DFT results

When In26GaP27 [F-43m] is calculated with r²SCAN+rVV10, the D_calc is 4.73 g/cm3, the decomposition energy ΔEd (compound minus competing phases) is 3 meV/atom and the cohesive energy (E_coh) is 3.46 eV atom⁻¹.
We ran the study of doping limits (r²SCAN, against HSE06's band edges) on SrP3 [No. 12] and found that its n-type dopability limit below the conduction-band minimum (CBM) is -0.308 eV and its p-type Fermi level limit above Ev is -0.41 eV.
We ran r²SCAN+rVV10 on Tb2TeS2 [No. 71] and found that its D_calc is 5.61 g/cm3 and its decomposition energy ΔEd (compound minus competing phases) is 27 meV/atom.
We ran r²SCAN on MnPd2Cu5 [No. 55] and found that its D_calc is 9.50 g/cm3, its decomposition energy ΔEd (compound minus competing phases) is 21 meV/atom, its cohesive energy (E_coh) is 4.03 eV atom⁻¹ and its electronic DOS g(EF) is 0.26 per eV per atom.
We ran r²SCAN+rVV10 on ZnNb12Se16 [No. 2] and found that its magnetization M is 0.00 μ_B/atom.
We ran r²SCAN on a neutral Si vacancy in monticellite (CaMgSiO4) [Pnma] (Si-rich) and found that its defect formation energy is 13.05 eV.
When Mg3CdSe4 [Pm-3m] is calculated with r²SCAN+rVV10, the D_calc is 4.95 g/cm3, the decomposition energy ΔEd (compound minus competing phases) is 31 meV/atom and the cohesive energy (E_coh) is 3.45 eV atom⁻¹.
When TaCd7Sn8Sb8As8 [No. 1] is calculated with r²SCAN+rVV10, the bulk modulus B is 50 GPa.
We ran r²SCAN on FeCo6 [No. 12] and found that its bulk modulus B is 204 GPa.
We ran HSE06 on Ac3Ag3Bi4 [I-43d] and found that its computed minimum direct band gap is 0.92 eV.
We ran PBEsol on the (11-21) face of vanadium digermanide (VGe2) [No. 180] and found that its work function φ is 4.38 eV.
We ran r²SCAN+rVV10 on Cs2ZrO3 [Cmcm] and found that its shear modulus μ is 22 GPa and its Young's modulus is 57 GPa.